- Ru₃CoNi₂Si₄ [P2/m]: DFT (PBEsol) density of states within about 0.4 eV of the Fermi energy 0.743 states/eV per atom
- Ta₂Hf₃S₃Se₇ [P3m1]: HSE06+D3(BJ) density of states within about 0.4 eV of the Fermi energy 0.263 states/eV per atom